Simulation summary

r²SCAN, for the best-conducting or the mean polarisation gives Fe₃Pb intermetallic in Pmmn, no. 59 an energy of the lowest plasmon for the best-conducting or the mean polarisation of 13.88 eV. r²SCAN, for the best-conducting or the mean polarisation predicts that NdGeSi in Imma, no. 74 has an energy of the lowest plasmon for the best-conducting or the mean polarisation of 14.65 eV. r²SCAN, for the best-conducting or the mean polarisation gives La2Cu2Sn in P4/mbm an energy of the lowest plasmon for the best-conducting or the mean polarisation of 12.45 eV. r²SCAN, for the best-conducting or the mean polarisation gives strontium hafnium nitride (SrHf₃N₄) in P6₃/mmc, no. 194 an energy of the lowest plasmon for the best-conducting or the mean polarisation of 2.41 eV. r²SCAN+rVV10, for the best-conducting or the mean polarisation predicts that scandium oxide (Sc₂O) in I4₁/amd, no. 141 (remark: above a zero of ε1 at 1.83 eV that is too damped to count) has an energy of the lowest plasmon for the best-conducting or the mean polarisation of 7.54 eV. r²SCAN, for the best-conducting or the mean polarisation predicts that niobium phosphide (Nb₃P) in P4₂/n, no. 86 has an energy of the lowest plasmon for the best-conducting or the mean polarisation of 21.14 eV. r²SCAN, for the best-conducting or the mean polarisation gives Pd₂In₃ intermetallic in P3̄m1, no. 164 (remark: above a zero of ε1 at 1.37 eV that is too damped to count) an energy of the lowest plasmon for the best-conducting or the mean polarisation of 12.06 eV. r²SCAN, for the best-conducting or the mean polarisation predicts that NP-LaPdSn (remark: above a zero of ε1 at 0.89 eV that is too damped to count) has an energy of the lowest plasmon for the best-conducting or the mean polarisation of 12.40 eV.